Simulation summary

Calculations on Ba2Y2LiCuSe6 [#6] with r²SCAN yield a Hill shear modulus of 27.12 GPa, a VRH Young's modulus of 67.98 GPa, a maximum zone-centre phonon frequency ω_max of the modelled cell of 380.5 cm⁻¹, a ΔH_mix relative to BaYCuSe3 (P21/m) and BaYLiSe3 (P21/m) of -3.221 meV/atom, a Voigt-Reuss-Hill Poisson ratio ν_VRH of 0.253 and a speed of sound (longitudinal, polycrystalline) of 4.052 km s⁻¹.
Calculations on the (10-10) delta-Pd2Al3 surface [#164] (7.3 Å thick film) with r²SCAN+rVV10 yield a workfunction of 4.61 eV.
Calculations on ordered Hg0.5Zn0.5S [#160] with PBEsol yield a cell volume per atom of 22.2 Å^3/atom.
Calculations on an Y-for-Nb substitution (YNb) in rhombohedral perovskite KNbO3 (substitution level 1/7) with r²SCAN+D3(BJ)-ATM yield a total magnetic moment per cell of 2 μB and a largest on-site spin moment of 0.213 μB.